{"formula": "ordered Sr₀.₁₂₅Ca₀.₈₇₅", "sg": "P-6m2", "xc": "LDA", "mixing enthalpy (reference states: Sr and Ca, both in space group P63/mmc) [meV atom⁻¹]": 4.312}